First-principles data

## Ti3O (P312), at T = 300 K
r2SCAN results
remark: metallic, and in good metals electrons carry most of the heat; the lattice part leaves out scattering by electrons, so may be too high
a-axis phonon thermal conductivity κph: 14 W/(m K)
LTC along the b-axis: 14 W/(m K)
lattice thermal conductivity along [001]: 17 W/(m K)
observed: Ti3O (phase not stated): thermal conductivity = 2.92 W/(m K) (300 to 1100 K)

## alpha-CuInSe2
r2SCAN results
average linear thermal expansion coefficient at 300 K: 8.8 ppm/K
mean coefficient of linear thermal expansion from 300 to 1000 K: 9.3 ppm/K
αL (full QHA, 300 K): 9.4 ppm/K
average Gruneisen parameter at 300 K: 0.99
(∂P/∂T)_V at 300 K: 1.6 MPa/K
zero-point lattice expansion ΔV/V: 0.41 % of volume
observed: linear thermal expansion coefficient = 6.6 10⁻⁶/K (chalcopyrite, 300 K)

## Ag3VS4 (Pmn2_1), p-type carriers
r²SCAN with spin–orbit coupling results
remark: The undoped crystal's own electrons and holes change the coefficient by 10 μV/K or more up to 10¹⁸ per cm³ at 600 K and up to 10¹⁹ at 900 K, and the second set's often at heavier doping and lower temperature too. Those values hang on the gap, and on giving electrons and holes the same relaxation time. r2SCAN usually makes a gap too narrow. HSE06 gives these bands a gap of 1.38 eV
Seebeck coefficient at 900 K and a carrier concentration of 1e+18 cm⁻³: 288 μV K⁻¹
Seebeck coefficient at 900 K and a carrier concentration of 1e+19 cm⁻³: 426 μV K⁻¹
Seebeck coefficient at 900 K and a carrier concentration of 1e+20 cm⁻³: 283 μV K⁻¹
Seebeck coefficient at 900 K and a carrier concentration of 1e+21 cm⁻³: 121 μV K⁻¹

## Ti7TaN8 (Fm-3m)
r2SCAN results
room-temperature resistivity: 21.0 μΩ cm

## Ca2Fe9O13 (C2/m)
r²SCAN+U results
formation energy per atom: -1.86 eV/atom

## VRh (Cmmm)
r2SCAN results
F_vib(50 K): 36 meV atom⁻¹
F_vib(100 K): 34 meV atom⁻¹
F_vib(200 K): 19 meV atom⁻¹
F_vib(298 K): -6 meV atom⁻¹
F_vib(600 K): -125 meV atom⁻¹
F_vib(1000 K): -342 meV atom⁻¹

## Ba2InAsS5 (Cmc21)
r2SCAN results
remark: signs depend on the cell's orientation
nonlinear optical coefficient d31: 8.08 pm/V
nonlinear optical coefficient d32: 3.65 pm/V
nonlinear optical coefficient d33: 3.22 pm/V

## BaSe3 (P-42_1m)
HSE06 with spin–orbit coupling results
equilibrium electron-hole pair density of the undoped crystal at 900 K: 2.2e+15 per cm³